Calculated properties

According to r²SCAN+rVV10 with HSE06 band edges, the PtTe–PtS2 monolayer interface (remark: this method failed a lab check: a barrier's change between two contacts, against spectra) has a barrier height ΦBn of 0.86 eV and a barrier height ΦBp of 1.791 eV.

At the r²SCAN+rVV10 with HSE06 band edges level, the marcasite-type CuSe2(010)/cubic BaSnO3(110) interface (remark: this method failed a lab check: a barrier's change between two metals on one substrate) shows a barrier height ΦBn of -0.14 eV and a barrier height ΦBp of 2.72 eV.

At the r²SCAN+rVV10 with HSE06 band edges level, the cubic YB12(110)/orthorhombic Si2N2O(110) interface (remark: this method failed a lab check: a barrier's change between two metals on one substrate) shows a barrier height ΦBn of 3.10 eV and a barrier height ΦBp of 3.55 eV.

According to r²SCAN+rVV10 with HSE06 band edges, Re(0001) deposited on HfO2(−111) (baddeleyite type) has a barrier height ΦBn of 1.98 eV.

According to r²SCAN+rVV10 with HSE06 band edges, I41md NbAs(001) on R3m GeTe(11-20) (remark: this method failed a lab check: a barrier's change between two metals on one substrate) has a barrier height ΦBn of 0.66 eV.

At the r²SCAN with HSE06 band edges level, Fe3Pt on c-BN(110) (remark: this method failed its lab check) shows a barrier height ΦBn of 2.97 eV and a barrier height ΦBp of 2.81 eV.

At the r²SCAN with HSE06 band edges level, FeCo2Ga/3C-SiC(110) (remark: this method failed its lab check) shows a barrier height ΦBn of 0.52 eV and a barrier height ΦBp of 1.70 eV.

At the r²SCAN+rVV10 with HSE06 band edges level, Rh(001) on Y2SiO5(001) (X2 oxyorthosilicate structure) shows a barrier height ΦBn of 3.68 eV.